At the DFT-PBE level, cerussite (PbCO3) (Pnma) (-1% biaxial strain in the (001) plane) shows a maximum distance from Pb to its first-shell neighbors of 2.776 Å and a lattice strain perpendicular to the (001) planes of 1.122 %.

According to DFT (LDA), Cs2PbCdBr6 (Pmm2) (+1.2% uniaxial strain along [010]) has a maximum distance from Pb to its first-shell neighbors of 2.943 Å and an average lateral strain of -0.295 %.

At the DFT-PBE level, SnPbGeSi3N8 (Pm) (+1% biaxial strain in the (001) plane) shows a maximum distance from Pb to its first-shell neighbors of 2.203 Å and a lattice strain perpendicular to the (001) planes of -0.703 %.

According to r²SCAN+rVV10, Pb2BiNbO6 (Pmm2) (at 6 GPa) has a maximum distance from Pb to its first-shell neighbors of 2.769 Å and a relative volume variation of -8.241 %.

According to DFT-PBE, Pb2TiRuO6 (Pmm2) (+0.8% biaxial strain in the (001) plane) has a maximum distance from Pb to its first-shell neighbors of 3.098 Å and a lattice strain perpendicular to the (001) planes of -0.878 %.

At the DFT-PBEsol level, SnPb2S3 (Immm) (+4.5% biaxial strain in the (001) plane) shows a maximum distance from Pb to its first-shell neighbors of 3.057 Å and a lattice strain perpendicular to the (001) planes of -3.221 %.

At the DFT-PBE level, PbGe9 (Imm2) (-3% uniaxial strain along [100]) shows a maximum distance from Pb to its first-shell neighbors of 2.735 Å and an average lateral strain of 0.713 %.